Computed values

Calculations on NiAl2S4 (P4122) (at 300 K) with r²SCAN yield a lattice thermal conductivity (κl) along [100] of 13 W/(m·K), a lattice thermal conductivity κl in the b direction of 13 W/(m·K) and a lattice thermal conductivity κl in the c direction of 13 W/(m·K).
With r²SCAN, we obtain for ScCuBa₂O₄ (P4/mmm) (300 K) a lattice thermal conductivity (κl) along [100] of 4.4 W/(m·K), a lattice thermal conductivity κl in the b direction of 4.4 W/(m·K) and a lattice thermal conductivity κl in the c direction of 3.5 W/(m·K).
With r²SCAN, we obtain for Ag₅LaBa₂S₆ (C2/m) (300 K) a lattice contribution to the thermal conductivity of 0.64 W/(m·K), an isotope-pure lattice thermal conductivity (LTC) of 0.64 W/(m·K), a lattice thermal conductivity of a polycrystal with 100 nm grains of 0.56 W/(m·K), a phononic thermal diffusivity of 0.39 mm²/s, a volumetric heat capacity at constant volume of 1.65 MJ/(m³ K) and a heat-capacity-weighted anharmonic phonon linewidth as a percentage of frequency of 7.3.
With r2SCAN+U+rVV10, we obtain for iron(III) oxychloride (Pmmn) (300 K) a lattice contribution to the thermal conductivity of 9.8 W/(m·K), an isotope-pure lattice thermal conductivity (LTC) of 10 W/(m·K), a lattice thermal conductivity of a polycrystal with 100 nm grains of 5.8 W/(m·K), a phononic thermal diffusivity of 4.6 mm²/s, a volumetric heat capacity at constant volume of 2.11 MJ/(m³ K) and a heat-capacity-weighted anharmonic phonon linewidth as a percentage of frequency of 2.2.
Calculations on M'-type terbium orthotantalate (600 K) with r²SCAN yield a lattice contribution to the thermal conductivity of 3.8 W/(m·K), an isotope-pure lattice thermal conductivity (LTC) of 3.8 W/(m·K), a lattice thermal conductivity of a polycrystal with 100 nm grains of 3.0 W/(m·K), a phononic thermal diffusivity of 1.2 mm²/s, a volumetric heat capacity at constant volume of 3.10 MJ/(m³ K) and a heat-capacity-weighted anharmonic phonon linewidth as a percentage of frequency of 4.1.
With r²SCAN, we obtain for TiGa₄O₈ (C2/m) (300 K) a lattice contribution to the thermal conductivity of 9.6 W/(m·K), an isotope-pure lattice thermal conductivity (LTC) of 9.7 W/(m·K), a lattice thermal conductivity of a polycrystal with 100 nm grains of 6.8 W/(m·K), a phononic thermal diffusivity of 3.5 mm²/s, a volumetric heat capacity at constant volume of 2.72 MJ/(m³ K) and a heat-capacity-weighted anharmonic phonon linewidth as a percentage of frequency of 2.3.
Calculations on huntite-type yttrium aluminium borate (600 K) with r²SCAN yield a lattice contribution to the thermal conductivity of 5.2 W/(m·K), an isotope-pure lattice thermal conductivity (LTC) of 5.2 W/(m·K), a lattice thermal conductivity of a polycrystal with 100 nm grains of 4.6 W/(m·K), a phononic thermal diffusivity of 1.4 mm²/s, a volumetric heat capacity at constant volume of 3.81 MJ/(m³ K) and a heat-capacity-weighted anharmonic phonon linewidth as a percentage of frequency of 2.4.
Calculations on barium niobium gallium silicate (P321) (600 K) with r²SCAN yield a lattice thermal conductivity (κl) along [100] of 1.5 W/(m·K), a lattice thermal conductivity κl in the b direction of 1.5 W/(m·K) and a lattice thermal conductivity κl in the c direction of 1.9 W/(m·K).